First-principles data

Ga2In2P3As [P3m1, #156], (11-20) surface, slab thickness = 10.1 Å by HISS → electron affinity 3.6 eV
MgBaF4, film, in (010) orientation,, t ≈ 7 Å, outermost F atoms replaced with H by HISS → electron affinity 1.6 eV
NbFeSr2O6 [P21/c, #14], (010) surface, slab thickness = 11.1 Å by r2SCAN+rVV10 (remark: not the ground state) → electron affinity 4.3 eV
HgCd2SSe2 [P3m1, #156], (11-20) surface, slab thickness = 6.4 Å by r2SCAN+SOC → electron affinity 4.2 eV